Calculated properties

With r2SCAN+rVV10 with independent particles and HSE06's gap, at 1550 nm, we obtain for Li2GeTe2 in Pmn21 (gap: HSE06, wavelength: 1550, thickness: 500) a refractive index n at 1550 nm (below the direct band gap) of 4.12 and a refractive-index anisotropy Δn at 1550 nm (when below the direct energy gap) of 1.241. Calculations on orthorhombic RhReAs$_2$Te$_2$ in P2$_1$2$_1$2 with r2SCAN+rVV10 yield a volume of 20.1 Å^3/atom.